| formula | symmetry | system | theory | remark | result |
|---|---|---|---|---|---|
| model native oxide of W: a-WO$_{3}$, 4.1 OH nm⁻² | - | reaction Ru(tmm)(CO)3 → Ru(tmm)(CO)2* + CO (Ru(tmm)(CO)3 = tricarbonyl(trimethylenemethane)ruthenium) at a full inhibitor layer of acetic acid (bound by AcOH + OH* → C2H3O2* + H2O; 3.4 per nm²), less one molecule per cell,, at a gas pressure of 10 Pa, in a 1.46 nm² simulation cell | transition-state theory on rev-vdW-DF2//r²SCAN+rVV10 | not checked against measurements; from a constrained structure, not a true saddle; one patch of a glass that a learned potential made; the separated products may be too high; with estimated vibrations | log10 of the net turnover frequency in s⁻¹ at 150 °C, neglecting competing reactions -15.0; log10 of the net turnover frequency in s⁻¹ at 250 °C, neglecting competing reactions -12.2; log10 of the net turnover frequency in s⁻¹ at 350 °C, neglecting competing reactions -10.4 |
| tetragonal niobium monophosphide | I4$_{1}$md | - | RPBE//rev-vdW-DF2 | not checked against measurements | ΔG$_{f}$(200 °C) in the harmonic approximation, relative to solid Nb and black P -0.971 eV/atom; ΔG$_{f}$(300 °C) in the harmonic approximation, relative to solid Nb and black P -0.962 eV/atom; ΔG$_{f}$(400 °C) in the harmonic approximation, relative to solid Nb and black P -0.954 eV/atom |
| SiO$_{2}$(101) (α-cristobalite, 4.9 single silanols/nm²) | - | band of the O-H stretch of hydrogen-bonded OH bonded to Si (one mode per cell) at the reacting site after the step Hf-O-H* + ZrCl4 → Hf-O-ZrCl3* + HCl (earlier: HfCl4 binds at O-H and loses Cl as HCl, then H2O replaces the grafted group's Cl with OH, releasing HCl (three times)), 1.6 nm² per periodic cell | GGA-PBEsol | the product may have lower forms | mean bond length ⟨r⟩ of the stretching bonds 0.992 Å |
| gas-phase ligand exchange Ru(CH3)Cp(CO)2 + Si2H6 → RuHCp(CO)2 + CH3SiH2SiH3 | - | - | transition-state theory with Eckart tunneling on ωB97M-V//ωB97X-D3(BJ) | not checked against measurements; part of the path wasn't followed, so the barrier may be higher | log₁₀ of the second-order rate constant (cm³ molecule⁻¹ s⁻¹) in the infinite-pressure limit at 100 °C -40.6; log₁₀ of the second-order rate constant (cm³ molecule⁻¹ s⁻¹) in the infinite-pressure limit at 200 °C -35.2; log₁₀ of the second-order rate constant (cm³ molecule⁻¹ s⁻¹) in the infinite-pressure limit at 300 °C -31.6; log₁₀ of the second-order rate constant (cm³ molecule⁻¹ s⁻¹) in the infinite-pressure limit at 400 °C -29.1 |
| Br substituting for one Ni atom at a depth of 2.1 Å in Al/Ni-terminated NiAl(110) | - | - | rev-vdW-DF2 | metastable, as a structure with a displaced host atom lies over 1 eV lower | Br height above the topmost atoms of the clean surface -1.60 Å; displacement Δr of Br from its nominal lattice site 0.54 Å; closest bromine–nickel contact distance 2.57 Å; closest bromine–aluminum contact distance 2.64 Å; atoms-in-molecules (AIM) charge of bromine -0.99 e; maximum displacement of the host atoms 0.62 Å |
| Sn atom occupying an Ti site in amorphous TiSi | - | site-averaged | r2SCAN meta-GGA | not checked against measurements; a learned potential made the glass; other atoms move most in some hops; some hops end in hardly any well; sites were chosen for an easy hop of the host's atom | vacancy-mediated migration barrier into an adjacent Ti vacancy 0.31 eV |
| diamond cubic elemental silicon | - | complex of a substitutional Pt dopant and a substitutional Sn dopant, net magnetization 0 μB (q = 0), 1 μB (q = -1) | HSE06 hybrid DFT | the spin is unsure | transition level ε(0/-) measured from the VBM 0.99 eV; transition level ε(0/-) measured down from the CBM 0.15 eV |
| the aqueous reaction H2O2 + Si(GeH3)(OSiH3)3 → H2O + Si(OGeH3)(OSiH3)3 | - | undissociated molecules at 1 mol/L in pure water, no explicit solvent | DLPNO-CCSD(T)/CBS//B3LYP-D4 plus ωB97M-V/SMD solvation | checked against only a few measurements | reaction free energy at 25 °C -480.9 kJ/mol |